Calculated properties

In3GaP2As2 (space group No. 5) was studied in r²SCAN, where its calculated bandgap energy equals 0.48 eV.